Computed values

Q: What does SevenNet-0 (machine-learned potential) give for Ta5ZrC3Si3 (Cm)?
A: The lowest zone-center optical phonon frequency (negative if imaginary) is 71.62 1/cm.

Q: What does PET-OMat-S+D3(BJ) (machine-learned potential) give for ordered AlTe0.5Se0.25S0.25 (P3m1)?
A: The lowest zone-center optical phonon frequency (negative if imaginary) is 18.96 1/cm.

Task: estimate the PBEsol result for MgSn2TeO6 (Fm-3m).
Answer: lowest zone-center optical phonon frequency (negative if imaginary) -149.8 1/cm, average ε∞ 6.521, isotropically averaged refractive index n(λ → ∞) 2.554 and birefringence Δn (ne − no) 0.000

Q: What does SevenNet-l3i5 (machine-learned potential) give for LuTaO4 (Pnc2)?
A: The lowest zone-center optical phonon frequency (negative if imaginary) is 94.44 1/cm.

Task: estimate the PBEsol result for Li2NiO2 (Immm).
Answer: lowest zone-center optical phonon frequency (negative if imaginary) 262.3 1/cm

Task: estimate the SevenNet-0+D3(BJ) (machine-learned potential) result for YAlO3 (I4/mcm).
Answer: lowest zone-center optical phonon frequency (negative if imaginary) -153.9 1/cm

Q: What does EAM (force field) give for Pt7Cu3 (C2)?
A: The lowest zone-center optical phonon frequency (negative if imaginary) is 61.91 1/cm.

Task: estimate the SevenNet-0 (machine-learned potential) result for Sc5BN6 (P3m1).
Answer: lowest zone-center optical phonon frequency (negative if imaginary) -396.9 1/cm

Q: What does PBEsol give for ordered Sn0.5Si0.5O2 (Cmmm) (on the lattice of TiSiO4)?
A: The lowest zone-center optical phonon frequency (negative if imaginary) is -37.86 1/cm.

Q: What does PBE give for PbCaTi2O6 (I-42m)?
A: The lowest zone-center optical phonon frequency (negative if imaginary) is -162.5 1/cm.

Task: estimate the PET-OMAD-S (machine-learned potential) result for ordered Zr0.5Ti0.5C (R-3m).
Answer: lowest zone-center optical phonon frequency (negative if imaginary) 217.5 1/cm

Q: What does r2SCAN give for Li5NCl2 (R-3m) (-0.75% uniaxial strain along [1-100])?
A: The lowest zone-center optical phonon frequency (negative if imaginary) is 104.9 1/cm, the average ε∞ is 3.387 and the isotropically averaged refractive index n(λ → ∞) is 1.841.

Q: What does PBEsol give for CuBr-V (at 6 GPa)?
A: The lowest zone-center optical phonon frequency (negative if imaginary) is 41.45 1/cm.

Q: What does optB88-vdW give for ordered Hf0.5Zr0.5S1.5Se0.5 (P3m1)?
A: The lowest zone-center optical phonon frequency (negative if imaginary) is 25.31 1/cm.

Q: What does SevenNet-l3i5 (machine-learned potential) give for Ca2TiZrO6 (P4/mmm)?
A: The lowest zone-center optical phonon frequency (negative if imaginary) is -262.4 1/cm.

Task: estimate the PW91 result for beta-Sn (I41/amd) (+2% biaxial strain in the (001) plane).
Answer: lowest zone-center optical phonon frequency (negative if imaginary) 28.19 1/cm

Q: What does r2SCAN give for GaP (R-3m) (+0.5% biaxial strain in the (11-20) plane)?
A: The lowest zone-center optical phonon frequency (negative if imaginary) is 77.96 1/cm, the average ε∞ is 11.04 and the isotropically averaged refractive index n(λ → ∞) is 3.322.
When unstrained GaP (F-43m) is measured, the refractive index is 3.31. When unstrained GaP (cubic, F-43m) is measured, the electronic permittivity is 8.8.

Task: estimate the Stillinger-Weber (force field) result for ordered Cd0.5Zn0.5Se (R3m) (+4.5% biaxial strain in the (0001) plane).
Answer: lowest zone-center optical phonon frequency (negative if imaginary) 68.75 1/cm

Q: What does PBEsol give for ordered PbHf0.5Ti0.5O3 (I4mm) (at 7.5 GPa)?
A: The lowest zone-center optical phonon frequency (negative if imaginary) is -85.75 1/cm, the average ε∞ is 7.083, the isotropically averaged refractive index n(λ → ∞) is 2.661 and the birefringence Δn (ne − no) is -0.047.

Q: What does LDA give for ReMoO6 (P4/mmm)?
A: The lowest zone-center optical phonon frequency (negative if imaginary) is 31.82 1/cm.

Q: What does Stillinger-Weber (force field) give for wurtzite ZnS (P6_3mc) (+3.6% shear strain between [11-20] and [1-100])?
A: The lowest zone-center optical phonon frequency (negative if imaginary) is 84.69 1/cm.

Task: estimate the PET-OMAD-S (machine-learned potential) result for In2PbP2 (Cmcm).
Answer: lowest zone-center optical phonon frequency (negative if imaginary) 29.99 1/cm

Q: What does PET-OMat-S (machine-learned potential) give for ordered Mg0.25Cd0.5Zn0.25S (Cm)?
A: The lowest zone-center optical phonon frequency (negative if imaginary) is 50.39 1/cm.

Task: estimate the PET-MAD-S 1.6 (machine-learned potential) result for Ta2O5 (Cmmm) (at 7.5 GPa).
Answer: lowest zone-center optical phonon frequency (negative if imaginary) -58.51 1/cm

Task: estimate the GFN1-xTB (tight binding) result for ordered InP0.25As0.5Sb0.25 (Pmm2).
Answer: lowest zone-center optical phonon frequency (negative if imaginary) -29.45 1/cm

Q: What does PET-MAD-S 1.6 (machine-learned potential) give for In5PNSb3 (R3m)?
A: The lowest zone-center optical phonon frequency (negative if imaginary) is 21.11 1/cm.

Q: What does PBE+D3 give for ordered Hg0.5Cd0.5Se0.5Te0.5 (Pmm2)?
A: The lowest zone-center optical phonon frequency (negative if imaginary) is 15.86 1/cm.

Q: What does PET-OMAD-S (machine-learned potential) give for Bi2O3 (P-3m1) (at 1.5 GPa)?
A: The lowest zone-center optical phonon frequency (negative if imaginary) is 64.34 1/cm.

Task: estimate the PBEsol result for half-Heusler TiCoSb (-1.2% uniaxial strain along [110]).
Answer: lowest zone-center optical phonon frequency (negative if imaginary) 237.2 1/cm, average ε∞ 19.78 and isotropically averaged refractive index n(λ → ∞) 4.447

Task: estimate the SevenNet-l3i5 (machine-learned potential) result for SrPbTi2O6 (I-42m).
Answer: lowest zone-center optical phonon frequency (negative if imaginary) -157.3 1/cm

Q: What does PBEsol give for cubic LuH2?
A: The lowest zone-center optical phonon frequency (negative if imaginary) is 1001 1/cm.

Q: What does PET-OMat-S (machine-learned potential) give for ordered In0.5Al0.5YN2 (P-4m2)?
A: The lowest zone-center optical phonon frequency (negative if imaginary) is 101.0 1/cm.